Computed values

Compound & System & Method & Remark & Result \\
\hline
bare Si(100), with buckled dimers (p(2×2)) & reaction ZrCl4 → ZrCl3* + Cl* (dissociative adsorption), 1.18 nm² cell & RPBE//r2SCAN+rVV10 & r2SCAN+rVV10 missed its lab check on barriers; a higher saddle may lie on the way; the saddle covers only a later part of the step & E$_{a}$ (from the adsorbed state) -0.17 eV; transition-state energy relative to the separated reactants -0.63 eV; E$_{a}$ (reverse) 0.04 eV; effective activation barrier E$_{eff}$ (maximum height of any state above any preceding state) 0.00 eV \\
α-cristobalite SiO$_{2}$(101) with 2.4 -OSi(CH3)3 nm⁻² and 2.4 OH nm⁻² & etch step (*O)Si(CH3)3 + H2O(g) → *OH + Si(CH3)3(OH)(g) (H2O breaking the last Si-O back bond), 1.63 nm^2 surface supercell & ωB97M-V//r2SCAN+rVV10 with a CCSD(T) cluster correction & r2SCAN+rVV10 missed its lab check on barriers; a higher saddle may lie on the way & intrinsic activation energy (relative to the adsorbed reactant) 1.91 eV; transition-state energy relative to the separated reactants 1.16 eV; reverse barrier from the adsorbed products 1.76 eV \\